Simulation summary

| formula | space group | method | remark | Cd<sub>4</sub>STe<sub>3</sub>–Zn<sub>4</sub>STe<sub>3</sub> mixing energy (P-43m endmembers as reference) [meV atom⁻¹] |
|---|---|---|---|---|
| ZnCd<sub>3</sub>STe<sub>3</sub> | R3m, #160 | DFT-LDA | doubtful: it includes the strain energy of another functional's geometry | 6.31 |